* (-111) HfF4 surface, top Hf atom (originally bonded to 6 F) carrying 2 OCH3 (the surface has 2 F fewer), surface area of 1.78 nm² per cell: r2SCAN+rVV10 (remark: a state may be metastable) Hf Bader charge 2.79 e, total ligand charge by Bader partitioning -1.19 e, outward relaxation of the Hf atom 0.00 Å, d_min(Hf–surface) 2.11 Å, number of surface bonds retained by the Hf atom 3
* fluorinated monoclinic HfO2(-111) surface at a F coverage of 18.3 nm⁻², top Hf atom (originally bonded to 6 F; already out on the surface, 6.3 Å from its lattice site) carrying 4 Cl (the surface has 4 F fewer), rebuilt surface, 1.31 nm² simulation cell: r2SCAN+rVV10 (remark: a state may be metastable; includes a rearrangement of the surface; the surface has many rebuilt forms, and lower ones may exist; the surface is metastable, as it has a lower form) Hf Bader charge 2.56 e, total ligand charge by Bader partitioning -2.42 e, outward relaxation of the Hf atom -0.23 Å, d_min(Hf–surface) 2.14 Å, number of surface bonds retained by the Hf atom 2